Calculated properties

LaReIn₅ (P4/mmm, No. 123) | DFT-PBEsol | volume 24.0 Å³/atom
Y₂AuPd₃ (P4mm, No. 99) | DFT-HSE06 | lowest optical phonon at the zone centre (negative if imaginary) 53.88 cm⁻¹
LaCoO3 (R-3c) | DFT-r2SCAN | density 7.405 g/cm³ | mean distance to the nearest neighbour 2.024 Å | lattice constant a 5.428 Å | lattice constant c 12.96 Å | mean distance from the Co site to its 6 nearest neighbours 1.928 Å [lab value: density = 7.3 g/cm³ (perovskite, from unit-cell volume), a = 5.445, c = 13.093 Å (perovskite)]
Bi₂SbGaS₆ (R3m, No. 160), 1.5 GPa | r2SCAN+D3(BJ) | volume 22.8 Å³/atom
C14H12Cl6Si2 (P-1), +1.5% biaxial strain in the (001) plane, other dimensions held | r2SCAN+D3(BJ) | energy relative to the unstrained cell 0.393 meV/atom | mean in-plane stress, positive in tension 0.328 GPa
Ba₂InBi₅ (I4mm, No. 107) | DFT-HSE06 | density of states within about 0.2 eV of the Fermi level 0.556 states/eV per atom
InPbSb (P6₃mc, No. 186), +3% biaxial strain in (0001), no Poisson relaxation | DFT-HSE06 | computed band gap 0.00 eV
ordered Pd₄Se₀.₅S₀.₅ (P4̄, No. 81), under uniaxial strain of -1.6% in the [100] direction | DFT-r2SCAN | volume 15.3 Å³/atom
Hf3TiO2 (C2/m) | DFT-PBEsol | bulk modulus 184 GPa
AuSnAs (C2, No. 5) | WC (remark: doubtful: it includes the strain energy of another functional's geometry) | formation energy -0.08 eV/atom
N₂O (Pnma, No. 62), +2.25% shear deformation between [001] and [100] | DD-r2SCANH | computed band gap 10.87 eV
Pd₁₀InHgSe₂ (I4/mmm, No. 139) | DFT-PBEsol | volume 16.1 Å³/atom